Simulation summary

| Crystal | Case | Theory | Result |
|---|---|---|---|
| TS1 for Si–O cleavage by H3PO4 in the SiO2 cluster model Si(OH)2F-OSiH3 in aqueous solution | 4 further explicit waters, etchant at 1 mol/L, associative path; at this point: Si-O forms | ωB97M-V/SMD//B3LYP-D4 | Si-O WBO (bond to leaving group) 0.75; IAO charge on the central Si atom 1.96 e; partial charge on the leaving oxygen from intrinsic atomic orbital analysis -1.01 e; Wiberg bond index of the forming Si–O bond 0.22 |
| second transition state in the aqueous cleavage of the Si-O bond of SiF3-OTi(OH)3 (a cluster model of a silicate of Ti) by water (helped by H3PO4) | 3 further explicit waters, etchant at 1 mol/L, associative path; at this point: H transfer | ωB97M-V/SMD//B3LYP-D4 | Si-O WBO (bond to leaving group) 0.71; IAO charge on the central Si atom 2.02 e; partial charge on the leaving oxygen from intrinsic atomic orbital analysis -0.85 e |
| first intermediate in the aqueous cleavage of the Si-O bond of SiF3-OZr(OH)3 (a cluster model of a silicate of Zr) by acid hydrolysis with H3O⁺ | 3 further explicit waters, etchant at 1 mol/L, associative path; at this point: adduct | ωB97M-V/SMD//B3LYP-D4 | Si-O WBO (bond to leaving group) 0.71; IAO charge on the central Si atom 1.99 e; partial charge on the leaving oxygen from intrinsic atomic orbital analysis -0.88 e |
| the first transition state in the aqueous cleavage of the Si-O bond of Si(C6H5)(OH)2-OSiH3 (a cluster model of a low-k film or a silane's monolayer) by water | 3 further explicit waters, in pure water, associative path; at this point: Si-O forms | ωB97M-V/SMD//B3LYP-D4 | Si-O WBO (bond to leaving group) 0.64; IAO charge on the central Si atom 1.79 e; partial charge on the leaving oxygen from intrinsic atomic orbital analysis -1.03 e; Wiberg bond index of the forming Si–O bond 0.23 |